Computed values

Within PBEsol ΔSCF on r2SCAN+rVV10 geometries, a surface O atom (bonded to Si, and to Al of the adsorbate; 0.3 Å below the adsorbate-free surface's top heavy atom) beside the adsorbed product of the step O-H* + AlCl3 → O-AlCl2* + HCl on amorphous SiO$_2$ bearing 4.1 OH groups per square nanometer (adsorption density 0.69 nm⁻²) (remark: its lab check passed, but had no case like this; one small patch, and a learned potential made the glass; the surface is metastable, as it has a lower form; the product may have lower forms) is found to have a core-level O 1s binding energy (from the vacuum level of the adsorbate-free surface, calibrated to one measured line) of 537.14 eV and a core-level O 1s binding-energy shift (relative to the substrate's own line) of -1.02 eV.
an isolated pair of neutral Ba and Tl atoms (lowest electronic state found, spin-unrestricted) was studied in scalar-relativistic CCSD(T) (remark: unlike r2SCAN's), where its net number of unpaired spins (0.8 Å apart) equals 5 and its net number of unpaired spins (1 Å apart) equals 3.
Within r2SCAN+rVV10 on rev-vdW-DF2 geometries, an ordered monolayer of the phosphonic acid C11H25O4P (R-PO(OH)2 → RPO3H* + H*, R = 11-hydroxyundecyl, H* on a surface anion) on bare anatase TiO$_2$(101) slab (remark: not checked against measurements; a small difference, which magnifies errors) is found to have a reaction energy per added molecule (on going from 2.58 to 3.45 per nm², negative if favourable) of -2.9 eV.
Within r²SCAN, substitutional Bi on the Hf site in monoclinic HfO$_2$ in P2$_1$/c (ground-state configuration in each charge state) (remark: not checked against measurements) is found to have a lowest principal value of the elastic dipole (positive if it expands the crystal) (charge +1, Fermi level at the valence band top) of 0.9 eV, a middle principal value of the elastic dipole (positive if it expands the crystal) (charge +1, Fermi level at the valence band top) of 6.1 eV and a highest principal value of the elastic dipole (positive if it expands the crystal) (charge +1, Fermi level at the valence band top) of 7.0 eV.
the Ta adatom on Al/Ta-terminated D022 Al3Ta(112) (bulk-truncated surface) was studied in GGA-PBEsol (remark: the same calculation in r2SCAN missed its lab check on pure metals' adatoms; its lowest form is Ta on Al's site plus Al adatom; a lower path may exist), where its saddle-point energy relative to the unreconstructed defect (across [11-1]) equals 0.57 eV.
An O atom (in C2H4O2; bonded to C, and to Si of the surface) of reacted acetic acid (inserted into a surface Si-Si bond) on F/Si(100)-(2×1) (1 ML, one F per dimer atom) (adsorption density 0.85 nm⁻²) was studied in r2SCAN on r2SCAN+rVV10 geometries (remark: other products may be lower), where its Bader charge of O (ground state) equals -1.40 e, its Bader charge of O (with the core hole, counting its charge) equals -0.82 e and its adsorbate's gain of Bader electrons with the core hole (which overstates the charge transfer) equals 0.30.
the transition state of the gas-phase ligand exchange Si(CH3)3(N(CH3)2) + Zn(C2H5)2 → Si(CH2CH3)(CH3)2(N(CH3)2) + Zn(C2H5)(CH3) (reaction path with 2S+1 = 1) was studied in ωB97X-D3(BJ), where its magnitude of the imaginary frequency equals 176 cm-1, its N-Zn distance (additional bond between the two reactants) equals 2.01 Å, its N-Zn Mayer bond order (additional bond between the two reactants) equals 0.49 and its total Hirshfeld charge on the first reactant's atoms equals -0.12 e.
Within LDA, Al-doped polar orthorhombic HfO$_2$ (Pca2₁) with Al on 6.25% of cation sites and charge-compensating vacancies on 1.56% of O sites (coherently strained (001) film, -2% biaxial, disorder represented by one Hf$_{30}$Al$_2$O$_{63}$ quasirandom cell, single ferroelectric domain, 1-axis long, 3-axis parallel to the fluorite-referenced polarization) (remark: not checked against measurements) is found to have an elastic constant C11 of 436 GPa, an elastic constant C22 of 426 GPa, an elastic constant C33 of 451 GPa, an elastic constant C23 of 164 GPa, an elastic constant C13 of 143 GPa and an elastic constant C12 of 208 GPa.
Within optB88-vdW on rev-vdW-DF2 geometries, an ordered monolayer of the amine C18H39N (R-NH2 → RNH2*, R = octadecyl) on bare W(110) (remark: this kind of calculation missed its lab check) is found to have a packing density with the lowest energy per molecule (out of 3.54, 4.04 and 4.72) of 3.54 molecules/nm².
Within PBEsol on HSE06 geometries, Fe on Ga's site next to a vacancy of Ga in wurtzite GaN in P63mc (charge -3, spin 5/2, about C1 symmetry, nucleus: Ga with 4 N at 1.93 to 1.96 Å, 3.18 Å from the atom with the most spin) is found to have a quadrupole coupling eQVzz/h of ⁶⁹Ga of -7.41 MHz and a net spin on the atom (in its Voronoi cell) of 0.013 electrons.
an adatom of Al on free-standing monolayer 2H-MoS2 was studied in dielectric-dependent range-separated hybrid r2SCAN (remark: depends on the cell's size; such values missed their lab check), where its transition level above valence band (+1/0) equals 1.97 eV, its transition level below conduction band (+1/0) equals 0.78 eV and its transition level relative to the vacuum level (+1/0) equals -4.69 eV.
Within r²SCAN, a Ga atom (neighbours O at 1.76, 1.79 and 1.81 Å; nearest metal Zn at 3.10 Å; 2.25 Å from the defect) at an O vacancy (charge +2; the missing O was bonded to 1 In and 2 Ga; nearest metals Ga at 2.2 Å, In at 2.5 Å, Ga at 2.7 Å, Ga at 3.2 Å and In at 3.7 Å) in a-InGaZnO$_4$ (cooling rate 3 K/ps) (remark: such values missed their lab check; a learned potential made the glass; includes a lasting rearrangement of the glass) is found to have a quadrupole coupling C_Q of ⁷¹Ga of 63.1 MHz and a field-gradient asymmetry η of 0.36.
A freestanding 1.06 nm thick membrane with (110) surface orientation, made of IrAl in Pm$\bar{3}$m (5 layers of atoms, upper face decorated with ordered chlorine adatoms at an areal density of 7.9 nm⁻²) was studied in RPBE on rescaled r2SCAN geometries, where its density of states at the Fermi level (per atom of the conductor) equals 0.307 states/(eV atom).
Within one-shot HSE06 on r2SCAN+rVV10 orbitals and geometries, a freestanding Al$_2$O$_3$ thin film with (100) surfaces and 6 cation layers derived from the bulk θ structure (C2/m) (hkl for a 11.8 × 2.9 × 5.6 Å cell, 2×1 in-plane cell, +1 H$_2$O per face per 33 Å²) (remark: not checked against measurements; sensitive to the arrangement of H; the k-mesh can miss a band edge) is found to have an electron affinity (from the bulk band edge, mean of both faces) of 0.04 eV.
Ca on Sn's site in rutile SnO2 in P42/mnm (charge -2, no free-carrier scattering, 1e20 defects/cm³, averaged over directions) was studied in HSE06 (partly with r2SCAN force constants) + T-matrix and Boltzmann transport (remark: the same calculation in r2SCAN missed its lab check on dopants that give free carriers; the defect's scattering is probably a little low), where its reduction of the lattice thermal conductivity at 300 K equals 20 % and its added thermal resistivity at 300 K equals 5.1 m K/kW.
A C atom (bonded to 3 H and Al, and to Ru of the surface) of intact adsorbed AlMe2Cl on pristine RuAl (110) facet (adsorption density 1.00 nm⁻²) was studied in RPBE ΔSCF on r2SCAN+rVV10 geometries (remark: its lab check passed, but had no case like this; at best metastable, as a reacted form is lower), where its core-level C 1s binding energy (from the Fermi level, calibrated to one measured line) equals 283.81 eV.
A surface Ru atom (bonded to 9 Ru, and to Al and C of the adsorbate; 0.1 Å above the adsorbate-free surface's top heavy atom; one of 2 alike) beside intact adsorbed AlMe2(OiPr) on bare Ru(0001) (coverage 0.99 per nm²) was studied in r2SCAN on r2SCAN+rVV10 geometries (remark: at best metastable, as a reacted form is lower), where its Bader charge of Ru (ground state) equals -0.18 e and its Bader charge of Ru (with the core hole, counting its charge) equals -0.40 e.
a 6-atom Ir cluster on monolayer 1T-PtSe2 was studied in r2SCAN+rVV10 (remark: this method missed its lab check; reactions weren't searched for, so a lower one may exist), where its energy of a form that breaks surface bonds, relative to the lowest intact form equals -1.73 eV.
Within PBE0-D3(BJ)/SMD//B3LYP-D4, the aqueous reaction H7FO12Si8 (SMILES F[Si]12O[SiH]3O[SiH]4O[SiH]5O[SiH](O3)O[SiH](O[SiH](O5)O[SiH](O4)O1)O2) + H3PO4 → H10FO16PSi8 (SMILES O=P(O)(O)O[Si]1(F)O[SiH]2O[SiH]3O[SiH](O)O[SiH]4O[SiH](O3)O[SiH](O2)O[SiH](O4)O1) (1 mol dm⁻³ in pure water, undissociated forms, no explicit solvent) (remark: checked against only a few measurements) is found to have a Gibbs energy of reaction at 25 °C of 23.3 kJ/mol.
Within r2SCAN+rVV10, silicon-doped tetragonal-phase Hf$_{0.5}$Zr$_{0.5}$O$_2$ (P42/nmc), doping level 6.25% of cation sites (-1% biaxial strain relative to the polar phase's (111) plane, lowest-energy orientation for this phase, one Hf$_{15}$Zr$_{15}$Si$_2$O$_{64}$ SQS cell) (remark: not checked against measurements; the tetragonal cell is distorted, and is tetragonal only on average) is found to have a shortest edge of the pseudocubic cell of 5.057 Å, a middle edge of the pseudocubic cell of 5.082 Å and a longest edge of the pseudocubic cell of 5.213 Å.
Within r2SCAN+rVV10, an S atom (in C2H5S; bonded to C, and to Zr of the surface; accepting 2 H bonds from O) of reacted EtSH (split into C2H5S (on Zr) and H (on O)) on hydroxylated monoclinic ZrO2(-111), with 4.5 bridging OH per nm² (coverage 0.75 per nm²) (remark: other products may be lower) is found to have a bond length S-C of 1.83 Å, a bond length S-Zr (to the surface) of 2.61 Å, a shortest hydrogen-bond length from H to its acceptor (accepted from O) of 2.14 Å and a height above the adsorbate-free surface's top heavy atom of 0.9 Å.
ScGe in Cmcm (at the r2SCAN equilibrium geometry, lattice constants ordered c < a < b) was studied in HSE06 + Boltzmann transport with a constant mean free path (remark: the same calculation in r2SCAN missed its lab check; so anisotropic that a polycrystal's value can lie far from the mean), where its apparent carrier density from the size of the mean Hall coefficient at 295 K equals 2.40 ×10²² cm⁻³ and its Hall mobility at 295 K per nm of mean free path equals 1.64 cm²/(V s).
the gas-phase oxidative addition Pt(CH3)2 + CH4 → PtH(CH3)3 was studied in CCSD(T)//ωB97X-D3(BJ) (remark: the same calculation in ωB97M-V missed its lab check on transition metals' reaction enthalpies; a species has a lower, rearranged form), where its reaction enthalpy at 298 K equals 82.9 kJ/mol.
The reaction La* + F* + CH3COOH(g) → La(CH3COO)* + HF(g) at a top La atom (originally bonded to 9 F) on LaF3(0001) (1.33 nm² cell) was studied in ωB97M-V//r2SCAN+rVV10 (remark: not checked against measurements), where its reaction energy of the ligand's uptake equals -0.12 eV.
Within r2SCAN + T-matrix and Boltzmann transport, In on Si's site in 4H-SiC in P63mc (4H polytype, hexagonal (h) Si site, charge -1, no free-carrier scattering, 1e20 defects/cm³) (remark: this method missed its lab check on dopants that give free carriers; the defect's scattering is probably a little low) is found to have a mean phonon-defect scattering rate (2 THz) of 1.2 ns⁻¹, a mean phonon-defect scattering rate (3 THz) of 13 ns⁻¹, a mean phonon-defect scattering rate (4 THz) of 280 ns⁻¹, a mean phonon-defect scattering rate (6 THz) of 120 ns⁻¹, a mean phonon-defect scattering rate (8 THz) of 66 ns⁻¹ and a mean phonon-defect scattering rate (12 THz) of 74 ns⁻¹.
Within r²SCAN, polar orthorhombic (Pca21) ZrO$_2$ with Al on 3.12% of the cation sites and Ta on 3.12% of the cation sites (σ = 0, Zr$_{30}$AlTaO$_{64}$ SQS (one configuration), homogeneous P reversal through P4_2/nmc) (remark: the same calculation in r2SCAN+rVV10 missed its lab check; real films switch at far lower fields) is found to have an intrinsic coercive field from the path's steepest slope (forward) of 6.9 MV/cm and an intrinsic coercive field from the path's steepest slope (backward) of 8.9 MV/cm.
Within RPBE ΔSCF on r2SCAN+rVV10 geometries, a C atom (in CH3In; bonded to 3 H and In) of reacted InMe3 (split into CH3In (on Ni and Si) and 2 × CH3 (on Si)) on clean NiSi(010) surface (indexed in Pnma with b as the shortest axis) (adsorption density 0.89 nm⁻²) (remark: its lab check passed, but had no case like this; the thin slab distorts; the surface is metastable, as it has a lower form; other products may be lower) is found to have a core-level C 1s binding energy (from the Fermi level, calibrated to one measured line) of 283.70 eV.
An O atom (bonded to 3 Zn at 1.87 to 1.93 Å) in a-Ga-Zn-O (cation ratio Ga:Zn = 1:5) (undefected host, quenched structure no. 2) was studied in r²SCAN (remark: such values missed their lab check; a learned potential made the glass), where its quadrupole coupling C_Q of ¹⁷O equals 3.07 MHz and its field-gradient asymmetry η equals 0.17.
Within r2SCAN+rVV10//rev-vdW-DF2, the reaction Ti(CH3CH(CH3)O)4* + H* → Ti(CH3CH(CH3)O)3* + CH3CH(CH3)OH* on N/Ti-terminated TiN(100) (remark: this method puts whole depositions too far uphill) is found to have a reaction energy (each species adsorbed separately) of 1.95 eV.
An O atom (bonded to 2 In, 1 Ga and 1 Zn; 3.06 Å from the defect) at an O vacancy (charge +2; the missing O was bonded to 1 In and 2 Ga; nearest metals Ga at 2.0 Å, In at 2.1 Å, Ga at 2.3 Å, Zn at 2.7 Å and In at 3.4 Å) in amorphous 3:1:1 indium-gallium-zinc oxide was studied in r²SCAN (remark: not checked against measurements; a learned potential made the glass; without the cell's charged background, about 0.2 eV higher per unit of positive charge; with the core hole its sign may differ), where its initial-state O 1s binding-energy shift (relative to its element's mean in the defect-free film) equals 0.24 eV and its initial-state O 1s binding-energy shift (relative to the same atom without the defect) equals -0.14 eV.
the dissociation of CH$_3$NH$_2$* into CH$_3$NH* and H* on N-terminated ε-TaN(10$\bar{1}$1) was studied in r2SCAN+rVV10//rev-vdW-DF2 (remark: not checked against measurements), where its reaction energy (each species adsorbed separately) equals -1.19 eV.
Within B3LYP-D4/C-PCM with no outer waters, the dication [Cr(C$_2$H$_3$O$_2$)(H$_2$O)$_5$]²⁺ in water (octahedral, quartet, ligand bound by 1 carboxyl O; ligand, in any protonation state: acetate) is found to have a highest harmonic wavenumber of 3795 cm-1.